Simulation summary

Within rVV10, GaB5N4P2 (P-6m2) (remark: doubtful) is found to have a me* of 0.36 m0. Within DFT-PBEsol, CsK2Cu3C6 (C2/m) is found to have a me* of 0.48 m0. Within DFT-r2SCAN, Cs2SeCl2Br4 (I4/mmm) is found to have a me* of 0.51 m0. C5H3Cl2HgI2P (C2/c) was studied in DFT (LDA) (remark: doubtful), where its me* equals 1.18 m0. K4F3Br (Pmmm) was studied in DFT (LDA), where its me* equals 0.49 m0. Sr2ZnH6 (P-3m1) was studied in M06-SX, where its me* equals 0.35 m0. Be2Zn2TeS3 (Cm) was studied in LDA+U (remark: doubtful), where its me* equals 0.41 m0. C8H9NOS (P-1) (at 4.5 GPa) was studied in r2SCAN+rVV10 (remark: doubtful), where its me* equals 2.82 m0.